When the CCCCC* fragmentation step giving CCC* + C2* on an Mo(110) slab is calculated with r2SCAN+rVV10//rev-vdW-DF2 (remark: not checked against measurements), the reaction energy (each species adsorbed separately) is -0.92 eV. When a free-standing (011) film of 8 cation layers cut from polar orthorhombic (Pca21) HfO2 (polar axis c, with 3 × (O added as a peroxide) on each face per 37 Å² cell) is calculated with r2SCAN+rVV10 (remark: not checked against measurements), the effective coordination number in cation layer 1 (counted from the polarization's positive face) is 6.9, the effective coordination number in cation layer 2 (counted from the polarization's positive face) is 6.9, the effective coordination number in cation layer 3 (counted from the polarization's positive face) is 6.4, the effective coordination number in cation layer 4 (counted from the polarization's positive face) is 6.5, the effective coordination number in cation layer 5 (counted from the polarization's positive face) is 6.4 and the effective coordination number in cation layer 6 (counted from the polarization's positive face) is 6.4. When the gas-phase reaction Ni(PMe3)2 → Ni(PMe3) + PMe3 is calculated with a collision-limit estimate on PBE0-D3(BJ) (remark: not checked against measurements; a ground state's spin is unsure), the log10 of an upper bound on the high-pressure rate constant in s⁻¹ (200 °C) is -1.2, the log10 of an upper bound on the high-pressure rate constant in s⁻¹ (300 °C) is 2.3 and the log10 of an upper bound on the high-pressure rate constant in s⁻¹ (400 °C) is 4.7. When a Zn atom (bonded to 4 O; 3.23 Å from the defect) at interstitial H (charge -1; as a hydroxyl; nearest metals Zn at 2.3 Å, Zn at 2.4 Å, In at 2.7 Å, Zn at 2.7 Å and Zn at 2.8 Å) in In-Zn-O in the amorphous phase (In:Zn at. ratio 1:3) is calculated with r2SCAN (remark: not checked against measurements; a learned potential made the glass; it may ionize in a larger cell; metals trap two of the electrons, and in HSE06 such forms are almost never as stable as charge +1; without the cell's charged background, about 0.2 eV higher per unit of positive charge; with the core hole its sign may differ), the initial-state Zn 1s binding-energy shift (relative to its element's mean in the defect-free film) is 0.12 eV and the initial-state Zn 1s binding-energy shift (relative to the same atom without the defect) is 0.03 eV. When substitutional tantalum on the boron site in c-boron nitride (charge state +2, free-carrier scattering neglected, defect concentration 1 × 10²⁰ cm⁻³) is calculated with r2SCAN + T-matrix and Boltzmann transport (remark: this method missed its lab check on dopants that give free carriers; the defect's scattering is probably a little low), the mean phonon-defect scattering rate (3 THz) is 40 ns⁻¹, the mean phonon-defect scattering rate (4 THz) is 1700 ns⁻¹, the mean phonon-defect scattering rate (6 THz) is 72 ns⁻¹, the mean phonon-defect scattering rate (8 THz) is 67 ns⁻¹, the mean phonon-defect scattering rate (12 THz) is 120 ns⁻¹ and the mean phonon-defect scattering rate (16 THz) is 140 ns⁻¹. We ran PBEsol + defect scattering theory on substitutional carbon on the silicon site in pentamolybdenum trisilicide (I4/mcm) (Si 4a site) (remark: not checked against measurements) and found that its residual resistivity in the dilute limit (averaged over directions) is 12.6 μΩ cm per at.%. We ran DD-PBE0 on HSE06 geometries on substitutional fluorine on the oxygen site in monoclinic zirconium(IV) oxide (charge state 0, total spin 1/2, O site with CN = 3 (avg. O–Zr 2.09 Å), point group ≈ C1) and found that its net spin on all the F atoms is 0.01 electrons, its net spin on all the O atoms is 0.30 electrons and its net spin on all the Zr atoms is 0.69 electrons. When the step along [1-11] on the (110) surface of WSi2 (C11b structure, unreconstructed, one layer high, from the vicinal (3 2 -1) surface with terraces 9.8 Å wide, second lowest-energy edge termination in PBEsol at midway chemical potentials, whose least coordinated atom is Si with 5 neighbours, with 1 more Si atom per period than the crystal and its terraces would have, mean over the W atoms with 8 neighbours within 3.13 Å) is calculated with PBEsol, the outward displacement from the bulk site (normal to the vicinal surface) is -0.15 Å, the mean change in its bond lengths from the bulk is -1.4 % and the centre of its occupied d states (relative to the Fermi level) is -2.40 eV.